Calculated properties

| formula | symmetry | functional | result |
|---|---|---|---|
| Ti<sub>4</sub>ON<sub>3</sub> | Pm-3m, cubic | r2SCAN | occupation n_3d per Ti atom 2.5; Ti 3d-band center vs. E<sub>F</sub> (occupied states) -3.86 eV; occupation n_2p per O atom 4.9; O 2p-band center vs. E<sub>F</sub> (occupied states) -8.05 eV; occupation n_2p per N atom 4.2; N 2p-band center vs. E<sub>F</sub> (occupied states) -5.64 eV |
| SrCrN3 | P21/m | r2SCAN | occupation n_3d per Cr atom 4.5; Cr 3d-band center vs. E<sub>F</sub> (occupied states) -3.59 eV; occupation n_2p per N atom 3.7; N 2p-band center vs. E<sub>F</sub> (occupied states) -5.29 eV |
| C16H11BrO2 | P-1 | r²SCAN+rVV10 | occupation n_4p per Br atom 5.0; centre of gravity of the occupied Br 4p states with respect to the top of the valence band -2.73 eV |
| MgMn<sub>5</sub>Cr(PO<sub>4</sub>)<sub>6</sub> | P1, triclinic | r²SCAN+U | occupation n_3d per Mn atom 5.0; centre of gravity of the occupied Mn 3d states with respect to the top of the valence band -3.17 eV; occupation n_3d per Cr atom 4.0; centre of gravity of the occupied Cr 3d states with respect to the top of the valence band -2.33 eV; occupation n_3p per P atom 1.0; centre of gravity of the occupied P 3p states with respect to the top of the valence band -5.92 eV |
| Mg<sub>2</sub>TaPd<sub>9</sub> | P4/mmm, tetragonal | r2SCAN | occupation n_5d per Ta atom 3.6; Ta 5d-band center vs. E<sub>F</sub> (occupied states) -3.39 eV; occupation n_4d per Pd atom 9.4; Pd 4d-band center vs. E<sub>F</sub> (occupied states) -2.77 eV |
| Ca<sub>2</sub>Cu<sub>3</sub>AgSb<sub>4</sub> | P-4m2, tetragonal | r2SCAN | occupation n_5p per Sb atom 4.1; Sb 5p-band center vs. E<sub>F</sub> (occupied states) -3.30 eV |
| Ca6In2NSe | Fm-3m | r²SCAN+rVV10 | occupation n_5s per In atom 1.7; centre of gravity of the occupied In 5s states with respect to the top of the valence band -4.79 eV; occupation n_5p per In atom 3.3; centre of gravity of the occupied In 5p states with respect to the top of the valence band -0.68 eV; occupation n_2p per N atom 4.9; centre of gravity of the occupied N 2p states with respect to the top of the valence band -2.45 eV |
| RhPdGe2 | Pmc21 | r2SCAN | occupation n_4d per Rh atom 8.4; Rh 4d-band center vs. E<sub>F</sub> (occupied states) -3.02 eV; occupation n_4d per Pd atom 9.2; Pd 4d-band center vs. E<sub>F</sub> (occupied states) -3.85 eV; occupation n_4s per Ge atom 1.4; Ge 4s-band center vs. E<sub>F</sub> (occupied states) -9.05 eV |